clean Mo(110), surface Mo atom (bonded to H and 10 Mo, and to C of the adsorbate; level with the adsorbate-free surface's top heavy atom; one of 2 alike) beside the adsorbed product of the step C5H5* → C5H4* + H* (earlier: Cp is adsorbed alone), coverage 0.89 per nm² | r²SCAN on r²SCAN+rVV10 geometries (remark: the product may have lower forms) | initial-state Bader charge of Mo (no core hole) 0.10 e | net Bader charge of the core-ionized molybdenum atom, core-hole charge included -0.34 e | initial-state Mo 3d5/2 CLS range over like atoms (max − min) 0.27 eV